First-principles data

## Fe₅Sn (space group P3̄m1, #164)
HSE06 results
energy of formation: 0.0 eV per atom

## Ti3In2Al (space group P4/mmm)
HSE06 results
volume: 18 Å³ per atom

## ordered In₀.₂₅Al₀.₇₅N (space group Amm2, #38)
r²SCAN results
longest distance from Al to its first shell of neighbours: 1.976 Å

## Cs₂RbKCl₂F₂ (space group P2/m, #10)
r²SCAN results
remark: doubtful: the cell and its end members may not have kept one structure
energy of mixing from Cs2RbKF4 and Cs2RbKCl4 in the P2/m structure: 111.3 meV/atom